{"compound": "gas-phase dissociative ionization e⁻ + GaMe2(nBu) → GaMe2⁺ + nBu + 2 e⁻", "method": "PBE0-D3(BJ)//ωB97X-D3(BJ)", "remark": "not checked against measurements", "thermochemical threshold energy at 0 K [eV]": 8.85}
{"compound": "gas-phase dissociative ionization e⁻ + SnCl2(OEt) → SnCl2⁺ + OEt + 2 e⁻", "method": "r2SCAN-D4//ωB97X-D3(BJ)", "remark": "not checked against measurements; a structure keeps a stray imaginary mode", "thermochemical threshold energy at 0 K [eV]": 11.15}
{"compound": "the gas-phase dissociative ionization e⁻ + CoMe(CO)4 → CoMe(CO)3 + CO⁺ + 2 e⁻", "method": "PBE0-D3(BJ)//ωB97X-D3(BJ)", "remark": "not checked against measurements; a ground state's spin is unsure", "thermochemical threshold energy at 0 K [eV]": 15.23}
{"compound": "the gas-phase dissociative electron attachment e⁻ + SiCl2(OH)2 → SiCl(OH)2⁻ + Cl", "method": "ωB97M-V//ωB97X-D3(BJ)", "remark": "not checked against measurements", "thermochemical threshold energy at 0 K [eV]": 2.84}
{"compound": "polar dissociation of an isolated SnBr2I molecule to SnBrI⁺ and Br⁻ by electron impact", "method": "B2GP-PLYP-D3(BJ)//ωB97X-D3(BJ)", "remark": "not checked against measurements", "thermochemical threshold energy at 0 K [eV]": 7.23}
{"compound": "the gas-phase dissociative electron attachment e⁻ + ZnMe2(NHMe2) → ZnMe(NHMe2) + CH3⁻", "method": "PBE0-D3(BJ)//ωB97X-D3(BJ)", "remark": "not checked against measurements", "thermochemical threshold energy at 0 K [eV]": 3.13}
{"compound": "gas-phase dissociative ionization e⁻ + SiMe3(NHSiMe3) → SiMe3⁺ + NHSiMe3 + 2 e⁻", "method": "CCSD(T)//ωB97X-D3(BJ)", "remark": "not checked against measurements", "thermochemical threshold energy at 0 K [eV]": 11.27}
{"compound": "gas-phase dissociative ionization e⁻ + SiCl2(SMe) → SiCl2 + SMe⁺ + 2 e⁻", "method": "ωB97M-V//ωB97X-D3(BJ)", "remark": "not checked against measurements", "thermochemical threshold energy at 0 K [eV]": 10.96}
{"compound": "AlCl(NH3) + Cl⁺ + 2e⁻ channel in the electron ionization of gas-phase AlCl2(NH3)", "method": "ωB97M-V//ωB97X-D3(BJ)", "remark": "not checked against measurements", "thermochemical threshold energy at 0 K [eV]": 16.53}
{"compound": "gas-phase dissociative electron attachment e⁻ + Rh(Me-amd)(CO)2 → Rh(Me-amd)(CO)⁻ + CO", "system": "Me-amd: N,N'-dimethylacetamidinato", "method": "r2SCAN-D4//ωB97X-D3(BJ)", "remark": "not checked against measurements", "thermochemical threshold energy at 0 K [eV]": 1.25}
{"compound": "the gas-phase dissociative electron attachment e⁻ + MoO2Cl2(OH2) → MoO2Cl(OH2)⁻ (as loosely held pieces) + Cl", "method": "PBE0-D3(BJ)//ωB97X-D3(BJ)", "remark": "not checked against measurements; a ground state's spin is unsure", "thermochemical threshold energy at 0 K [eV]": 1.55}
{"compound": "the gas-phase dissociative ionization e⁻ + Me2O → OCH3 + CH3⁺ + 2 e⁻", "system": "parent molecule: dimethyl ether", "method": "CCSD(T)//ωB97X-D3(BJ)", "thermochemical threshold energy at 0 K [eV]": 13.33}
{"compound": "the gas-phase dissociative ionization e⁻ + InH(NMe2) → InH + NMe2⁺ + 2 e⁻", "method": "ωB97M-V//ωB97X-D3(BJ)", "remark": "not checked against measurements; a ground state's spin is unsure; the ion is taken intact, though it has a lower isomer", "thermochemical threshold energy at 0 K [eV]": 9.87}
{"compound": "gas-phase dissociative electron attachment e⁻ + BHMe → BMe + H⁻", "method": "PBE0-D3(BJ)//ωB97X-D3(BJ)", "remark": "not checked against measurements", "thermochemical threshold energy at 0 K [eV]": 2.73}
{"compound": "polar dissociation of an isolated TaCl3(NH2) molecule to TaCl2(NH2)⁺ and Cl⁻ by electron impact", "method": "B2GP-PLYP-D3(BJ)//ωB97X-D3(BJ)", "remark": "not checked against measurements", "thermochemical threshold energy at 0 K [eV]": 7.83}
{"compound": "F atom elimination from CF3COOH upon gas-phase electron capture to leave the CF2C(O)OH⁻ anion", "system": "parent molecule: trifluoroacetic acid", "method": "B2GP-PLYP-D3(BJ)//ωB97X-D3(BJ)", "remark": "not checked against measurements", "thermochemical threshold energy at 0 K [eV]": 3.27}
{"compound": "the gas-phase dissociative electron attachment e⁻ + ZrCl2 → ZrCl + Cl⁻", "method": "B2GP-PLYP-D3(BJ)//ωB97X-D3(BJ)", "remark": "not checked against measurements; a ground state's spin is unsure", "thermochemical threshold energy at 0 K [eV]": 1.94}
{"compound": "the gas-phase dissociative ionization e⁻ + WO2(OMe)2 → WO(OMe)2 + O⁺ + 2 e⁻", "method": "ωB97M-V//ωB97X-D3(BJ)", "remark": "not checked against measurements", "thermochemical threshold energy at 0 K [eV]": 20.54}
{"compound": "the gas-phase dissociative ionization e⁻ + AsCl2(NEtMe) → AsCl(NEtMe)⁺ + Cl + 2 e⁻", "method": "PBE0-D3(BJ)//ωB97X-D3(BJ)", "remark": "not checked against measurements", "thermochemical threshold energy at 0 K [eV]": 10.05}
{"compound": "Cl atom elimination from SnCl3I upon gas-phase electron capture to leave the SnCl2I⁻ anion", "method": "B2GP-PLYP-D3(BJ)//ωB97X-D3(BJ)", "remark": "not checked against measurements", "thermochemical threshold energy at 0 K [eV]": -0.60}
{"compound": "GeCl2(NiPr2) + Cl⁺ + 2e⁻ channel in the electron ionization of gas-phase GeCl3(NiPr2)", "method": "PBE0-D3(BJ)//ωB97X-D3(BJ)", "remark": "not checked against measurements", "thermochemical threshold energy at 0 K [eV]": 16.68}
{"compound": "polar dissociation of an isolated TeO2(OH)2 molecule to TeO(OH)2⁺ and O⁻ by electron impact", "method": "PBE0-D3(BJ)//ωB97X-D3(BJ)", "remark": "not checked against measurements", "thermochemical threshold energy at 0 K [eV]": 10.57}
{"compound": "gas-phase dissociative electron attachment e⁻ + TaCl4(dmae) → TaCl4 + dmae⁻", "system": "dmae: 2-dimethylaminoethoxo", "method": "PBE0-D3(BJ)//ωB97X-D3(BJ)", "remark": "not checked against measurements", "thermochemical threshold energy at 0 K [eV]": 3.13}
{"compound": "dissociative attachment of an electron to the isolated 1:1 pyridine adduct of GeCl2 to give the GeCl2⁻ anion and free pyridine", "system": "py: pyridine", "method": "r2SCAN-D4//ωB97X-D3(BJ)", "remark": "not checked against measurements", "thermochemical threshold energy at 0 K [eV]": -0.50}
{"compound": "the gas-phase dissociative electron attachment e⁻ + GaMe2(vinyl) → GaMe(vinyl) + CH3⁻", "method": "CCSD(T)//ωB97X-D3(BJ)", "remark": "not checked against measurements", "thermochemical threshold energy at 0 K [eV]": 3.25}
{"compound": "the gas-phase dissociative ionization e⁻ + 1-C4F8 → CF2CFCF2 + CF3⁺ + 2 e⁻", "system": "parent molecule: octafluoro-1-butene", "method": "ωB97M-V//ωB97X-D3(BJ)", "thermochemical threshold energy at 0 K [eV]": 12.65}
{"compound": "Br atom elimination from CClBr3 upon gas-phase electron capture to leave the CClBr2⁻ anion", "method": "B2GP-PLYP-D3(BJ)//ωB97X-D3(BJ)", "remark": "not checked against measurements", "thermochemical threshold energy at 0 K [eV]": 0.07}
{"compound": "gas-phase dissociative ionization e⁻ + MoCl3(NEt2) → MoCl3⁺ + NEt2 + 2 e⁻", "method": "B2GP-PLYP-D3(BJ)//ωB97X-D3(BJ)", "remark": "not checked against measurements", "thermochemical threshold energy at 0 K [eV]": 12.03}
{"compound": "AlHF + H⁺ + 2e⁻ channel in the electron ionization of gas-phase AlH2F", "method": "r2SCAN-D4//ωB97X-D3(BJ)", "remark": "not checked against measurements", "thermochemical threshold energy at 0 K [eV]": 17.01}
{"compound": "gas-phase ion-pair formation e⁻ + PMe2(OtBu) → PMe(OtBu)⁺ + CH3⁻ + e⁻", "method": "B2GP-PLYP-D3(BJ)//ωB97X-D3(BJ)", "remark": "not checked against measurements", "thermochemical threshold energy at 0 K [eV]": 9.72}
{"compound": "WCl2Br2 + Br⁺ + 2e⁻ channel in the electron ionization of gas-phase WCl2Br3", "method": "ωB97M-V//ωB97X-D3(BJ)", "remark": "not checked against measurements; far from the other functionals", "thermochemical threshold energy at 0 K [eV]": 13.57}
{"compound": "reaction WHF3(g) + e⁻ → WF3⁺(g) + H(g) + 2e⁻", "method": "CCSD(T)//ωB97X-D3(BJ)", "remark": "not checked against measurements; a ground state's spin is unsure", "thermochemical threshold energy at 0 K [eV]": 11.34}